Calculated properties

With r²SCAN on HSE06 geometries, we obtain for a rhenium dopant on a silicon site in beta-Si$_3$N$_4$ (charge +2, spin 1/2, about Cs symmetry, nucleus: Re with 4 N at 1.84 to 1.87 Å, part of the defect and with the most spin) (remark: transition-metal guests' couplings missed their lab check; the orbital term is left out, and may be large) an anisotropic ¹⁸⁷Re hyperfine constant b (A∥ = a + 2b) of 172 MHz.